{"compound": "Mo adatom bearing a cyclic C(CH2CH2)CHCHCHCH ligand on Mo(110)", "method": "rev-vdW-DF2", "d_min(Mo_ads-Mo_surf) [Å]": 2.40, "nearest-neighbour C_ads–Mo_surf distance [Å]": 2.18, "nearest-neighbour H_ads–Mo_surf distance [Å]": 2.03, "maximum C-C bond length within the adsorbate [Å]": 1.54, "C–H bond length in the adsorbate [Å]": 1.18, "Mo–C bond length in the adsorbate [Å]": 2.56}